Computed values

r2SCAN-L run on Co4In4Sn2BiSb (space group Pm, No. 6) (remark: doubtful: it includes the strain energy of another functional's geometry) finished: energy of mixing from Co2In2SnSb and Co2In2SnBi in the R3m structure = 0.401 meV/atom